Computed values

Calculations on a (131)-oriented Ca6Te5Se surface (C2/m) (top layer Ca6Te5Se, then Ca6Te5Se, from the bulk band edges) with r2SCAN+rVV10 yield an electron affinity of 2.83 eV.
With HSE06, we obtain for a (130)-oriented Ba4In6O13 surface (Iba2) (top layer O, then InO, O and Ba, from the bulk band edges) an electron affinity of 3.59 eV.
Calculations on a (110)-oriented surface of SrLaO2(O2) (Cm) (top layer Sr, then O, from the bulk band edges) with HSE06 yield an electron affinity of 2.14 eV.
Calculations on the (110) surface of LiMn2O4 (C2/m) (ending in Mn over Li, from the bulk band edges) with r2SCAN+U yield an electron affinity of 1.86 eV.
With r²SCAN, we obtain for the (112) surface of GeSiO4 (I-4) (ending in O over 2 O, from the bulk band edges) an electron affinity of 4.37 eV.
With HSE06, we obtain for a (001)-oriented Y2Zr8O19 surface (P-4m2) (top layer O, then Zr, O and O, from the bulk band edges) an electron affinity of 4.72 eV.
Calculations on a (110)-oriented Li3TaO4 surface (Pmn21) (top layer Li, then O and Li, from the bulk band edges) with HSE06 yield an electron affinity of 0.54 eV.
Calculations on the (210) surface of KCrV2O7 (P2/c) (ending in O over O and O, from the bulk band edges) with r2SCAN+U yield an electron affinity of 5.11 eV.
Calculations on a (001)-oriented MnFe3O5 surface (Cmcm) (top layer MnO, then O, from the bulk band edges) with r2SCAN+U yield an electron affinity of 3.70 eV.
With HSE06, we obtain for a (010)-oriented Ge4TeSe3 surface (Pmn21) (top layer 2 Ge, then 2 Se, from the bulk band edges) an electron affinity of 3.67 eV.
Calculations on a (010)-oriented PdO2 surface (Pnnm) (top layer half a plane of O, then Pd, 2 O and Pd, from the bulk band edges) with r²SCAN yield an electron affinity of 7.42 eV.
With HSE06, we obtain for the (01-18) surface of CdInSbTe (R3m) (ending in CdInSbTe over CdInSbTe, from the bulk band edges) an electron affinity of 4.26 eV.